Within hybrid DFT (HSE06), Ba_{Zr} in monoclinic ZrO2 (charge -1, spin 1/2, about C1 symmetry, nucleus: O with 1 O at 2.05 Å and 4 Zr at 2.14 to 2.74 Å, with the most spin) (remark: this charge is never the stable one) is found to have an isotropic ¹⁷O hyperfine coupling a of -84.9 MHz, an axial ¹⁷O hyperfine coupling b (A∥ = a + 2b) of -84.5 MHz, a quadrupole coupling eQVzz/h of ¹⁷O of -7.52 MHz, a field-gradient asymmetry η of 0.09, a net spin on the atom (in its Voronoi cell) of 0.518 electrons and a net s spin on the atom (in its PAW sphere) of 0.014 electrons.
The band of the Si-Si stretch of SiH3 bonded to Si (mixed with the motion of the slab's own bonds; one mode per cell) at the reacting site after the step SiH3Cl(g) → SiH3* + Cl* (at the two atoms of one dimer (bare Si and bare Si)) on H/Si(001)-(2×1) (fully covered apart from the reacting sites) (cell area 2.4 nm²) was studied in DFT (PBEsol) (remark: the product may have lower forms), where its mean length of the stretching bonds equals 2.338 Å.
The reaction N2H4(g) → N2H3* + H* (dissociative adsorption; N2H3 goes to the In rest atom and H to the In adatom) at an adatom and the nearest rest atom (bare In and bare In) on clean In-adatom InN(0001)-(2×2) surface (1.30 nm² surface cell) was studied in RPBE//r2SCAN+rVV10 (remark: not checked against measurements; its electronic state is in doubt), where its reaction energy (from the separated reactants to the product) equals -0.35 eV.
Y on Hf's site next to Y on Hf's site in monoclinic HfO2 (P21/c) (charge -1, spin 1/2, about C1 symmetry, nucleus: O with 2 Hf at 1.99 to 2.12 Å and 1 Y at 2.17 Å, 2.9 Å from the atom with the most spin) was studied in DD-PBE0 on HSE06 geometries (remark: a lower, rearranged state exists), where its isotropic ¹⁷O hyperfine coupling a equals -5.98 MHz, its axial ¹⁷O hyperfine coupling b (A∥ = a + 2b) equals -5.32 MHz, its quadrupole coupling eQVzz/h of ¹⁷O equals -1.21 MHz and its net spin on the atom (in its Voronoi cell) equals 0.029 electrons.
Within r2SCAN ΔSCF on r2SCAN+rVV10 geometries, an O atom (in C2H6O2Sb; bonded to H and Sb; accepting an H bond from O, donating an H bond to O) of the adsorbed product of the step O-Sb(OEt)2* + H2O → O-Sb(OH)(OEt)* + EtOH (earlier: Sb(OEt)3 binds at O-H and loses OEt as EtOH) on (101) surface of α-cristobalite SiO2 with a single-silanol density of 4.9 nm⁻² (at a coverage of 0.61/nm²) (remark: not checked against measurements; the product may have lower forms; less sure, as electrons probably drifted into a level that the hole pulls down) is found to have a core-level O 1s binding-energy shift (relative to O bonded to 2 H in gaseous H2O) of -2.10 eV and a final-state (screening) part of the O 1s shift (relative to O bonded to 2 H in gaseous H2O) of -2.84 eV.
The Hf_{La}–H_{i} center in hexagonal La2O3 (P-3m1, no. 164) (most favourable atomic arrangement for each defect charge) was studied in DD-r2SCAN (remark: not checked against measurements), where its lowest principal value of the elastic dipole (positive if it expands the crystal) (charge +2, Fermi level at the valence band top) equals -4.7 eV, its middle principal value of the elastic dipole (positive if it expands the crystal) (charge +2, Fermi level at the valence band top) equals -0.5 eV and its highest principal value of the elastic dipole (positive if it expands the crystal) (charge +2, Fermi level at the valence band top) equals 4.8 eV.
Within optB88-vdW//rev-vdW-DF2, atomic Al adsorbed on Al-terminated θ-CuAl2(001) precovered with 8.2 F per nm² (1.83 nm² cell) (remark: the same calculation in rev-vdW-DF2 missed its lab check on clean surfaces; the surface itself rearranges; may include a further rebuilding of the surface; the clean surface's cell may differ in width) is found to have a change in adsorption energy from the clean surface (positive if weaker) of 0.45 eV.
Within HSE06-D3(BJ)//r2SCAN+rVV10, the etch step COF2(g) → COF (on 1 Ga and 1 O) + F (on 2 Ga), with the surface's Ga-O parted (COF2 breaking its C-F bond) on adsorbate-free β-Ga2O3(010) (1.37 nm² surface cell) (remark: not checked against measurements; the surface is metastable, as it has a lower form) is found to have an adsorption energy before reaction (negative if bound) of -0.69 eV and a reaction energy (from the separated reactants to the product) of -3.50 eV.
Within r2SCAN+rVV10, the etch step *GeF3 + HF(g) → *GeF3-F + H (on 1 O) (HF splitting its H-F bond; once the site has reacted with 3 HF) on pristine rutile GeO2(110) (1.07 nm² surface cell) (remark: not checked against measurements; sensitive to the slab's thickness) is found to have an adsorption energy before reaction (negative if bound) of -0.59 eV and a reaction energy (from the separated reactants to the product) of -1.38 eV.
Within HSE06 at r2SCAN's lattice, the Ag_{Zn}–Li_{i} center in zincite (ZnO) (charge 0, Cs symmetry, local vibrational mode: the 2nd highest of 6) (remark: its lab check passed, but had no case like this; may lie within the host's longitudinal optical band) is found to have a harmonic wavenumber of 619 cm-1.
aqueous Si-Ge scission with F⁻ as the etching species (SiF3-Ge(GeH3)3 cluster for SiGe) (3 additional explicit water molecules, 1 M etchant, associative mechanism) was studied in ωB97M-V/C-PCM//B3LYP-D4 (remark: this method missed its lab check; rough, as its top isn't a saddle; ωB97M-V's barriers for Ge and SiGe are far above those from measured etch rates), where its Gibbs energy barrier at 25 °C (largest rise from the reactants or any minimum reached first) equals 36.7 kJ/mol and its log10 of the Eyring rate per bond in s⁻¹ (25 °C, 1 mol/L of etchant) equals 6.4.
P on In's site next to P on In's site in zinc-blende InP (F-43m) (charge 0, C1 symmetry) was studied in DFT (r2SCAN) (remark: further local modes may be missing), where its mean distance from P to 2 P neighbours (for the defect's P with the shorter distance to its nearest P, 64-site cell, one k-point) equals 2.210 Å, its mean distance from P to 3 P neighbours (for the defect's P with the longer distance to its nearest P, 64-site cell, one k-point) equals 2.285 Å and its net spin moment equals 0 μB.